Computed values

Q: What does r2SCAN+rVV10 shifted to the HSE06 gap give for Rb2ZrIBr5 [I4mm]?
A: The refractive index n (λ → ∞) is 1.95, the optical dielectric constant is 3.80, the real refractive index (589 nm) is 2.04, the Δn (long-wavelength limit) is 0.025, the optical anisotropy Δn (589 nm) is 0.038 and the Abbe number is 13.

Task: estimate the HSE result for CoI2·2H2O [P-1].
Answer: calculated VBM–CBM gap 3.1 eV

Q: What does r2SCAN+rVV10 give for RbLiSiAs2 [C2/m]?
A: The electron effective mass is 0.21 m0.

Q: What does r2SCAN+rVV10 give for Rb2AgAmBr6 [C2/m]?
A: The effective mass of electrons at an angle of 16° to the crystallographic a axis is 2.1 m0, the electron effective mass m_e* along the b direction is 5.1 m0 and the electron mass 16° off the ab-plane normal is 12 m0.

Task: estimate the r²SCAN result for Ti2Zn2C [R-3m].
Answer: average QTAIM charge of Ti 1.43 e, average QTAIM charge of Zn -0.39 e and average QTAIM charge of C -2.08 e

Task: estimate the r²SCAN result for HfRhZn2 [Pmmn].
Answer: density of states at the Fermi level with spin-orbit coupling 0.35 per eV per atom and cohesive energy per atom with spin-orbit coupling (SOC) 4.09 eV per atom

Task: estimate the r²SCAN result for Nb2P [Pnma].
Answer: unscreened Drude plasma energy 4.33 eV, minimum principal-axis bare plasma energy ħω_p,min 3.89 eV, lowest plasmon energy 21.24 eV, Q_LSP (−ε′/ε″) at 633 nm 0.00, solar energy absorption of an opaque layer 37 % and T_lum (film thickness 10 nm) 20 %

Task: estimate the r²SCAN result for LaAlGe [P6_3/mmc].
Answer: absorptive part of the interband relative permittivity at 3 eV 12 and absorptive part of the interband relative permittivity at 5 eV 7.8

Q: What does r²SCAN give for La3Ag2Zn7 [R-3m]?
A: The volume-normalized absorption cross section of a small nanosphere in water (400–700 nm) is 20 μm²/μm³ and the volume-normalized absorption cross section of a small nanosphere in water (700–1350 nm) is 4.1 μm²/μm³.

Task: estimate the r²SCAN result for La3Ir2Ge4 [C2/m].
Answer: occupation n_4s per Ge atom 1.3, germanium 4s band centre (filled states only, Fermi level at zero) -8.73 eV, occupation n_4p per Ge atom 2.8 and germanium 4p band centre (filled states only, Fermi level at zero) -2.85 eV

Task: estimate the r²SCAN result for Y4Co3Al16 [P4/mmm].
Answer: resistivity–mean free path product along the worst axis 98.5 ×10⁻¹⁶ Ω m²

Q: What does HSE give for Na3Mg2H7 [I4/mmm]?
A: The calculated VBM–CBM gap is 4.2 eV.

Q: What does r²SCAN give for Hf6Co16Si7 [Fm-3m]?
A: The first-neighbor distance r(Co–Si) is 2.31 Å and the first-neighbor distance r(Hf–Co) is 2.74 Å.

Task: estimate the HSE result for Ni2GaSbO6 [R3].
Answer: maximum magnitude of the atomic-sphere moment μ(Ni) 1.70 μB

Task: estimate the r²SCAN result for HfV2Mn3 [P4/mmm].
Answer: size of the spin moment per hafnium atom with spin-orbit interaction included 0.57 μB, size of the spin moment per vanadium atom with spin-orbit interaction included 2.08 μB, size of the spin moment per manganese atom with spin-orbit interaction included 3.08 μB and net spin moment with SOC 3.25 μB per formula unit

Q: What does r2SCAN+rVV10 give for C15H18N2O2S [P-1]?
A: The average QTAIM charge of C is 0.23 e, the average QTAIM charge of H is 0.09 e, the average QTAIM charge of O is -1.20 e, the average QTAIM charge of N is -1.30 e and the average QTAIM charge of S is -0.06 e.

Q: What does r²SCAN give for Fe5Co [Cmmm]?
A: The magnetic moment is 2.5 μB per atom.

Q: What does r²SCAN give for La3RhAuO [P2_1/m]?
A: The dip position in the reflection spectrum is 510 nm and the dip reflectance is 37 %.

Task: estimate the r2SCAN+rVV10 result for Cs2Ce2MgSe6 [C2/m].
Answer: mean atomic volume 34 Å³/atom

Task: estimate the r²SCAN result for BiOF [Pnma].
Answer: ⟨V_Bader⟩(Bi) 17.8 Å³, ⟨V_Bader⟩(O) 13.9 Å³ and ⟨V_Bader⟩(F) 13.1 Å³

Task: estimate the r²SCAN result for Ag6Ga3Al2 [R-3m].
Answer: width of the photon-energy range with hyperbolic dispersion 0.00 eV and interband ε_2 averaged over 800–2500 nm 38

Task: estimate the r²SCAN result for Sr2MgAu7 [P-4m2].
Answer: Drude plasma energy ħΩ_p 4.24 eV, RMS Fermi velocity 5.77 ×10⁵ m/s, product of resistivity and mean free path 18.5 ×10⁻¹⁶ Ω m², smallest principal plasma frequency 4.12 eV, Drude plasma energy (maximum over directions) 4.46 eV and ρλ product along the best axis 15.7 ×10⁻¹⁶ Ω m²

Q: What does r²SCAN give for AgAsSeS [Pm]?
A: The R(450 nm) is 36 %, the R(550 nm) is 41 %, the R(633 nm) is 40 % and the R(650 nm) is 40 %.

Q: What does r2SCAN+rVV10 give for BaEuI2Br2 [P2/c]?
A: The net magnetization is 0.34 T.